DFT results

compound; space group; method; ratio of the largest to the intermediate plasma frequency (r2SCAN)
Sr2SnN; Cmcm; r2SCAN; 2.1
CsAuCl3; P4/mbm; r2SCAN; 8.1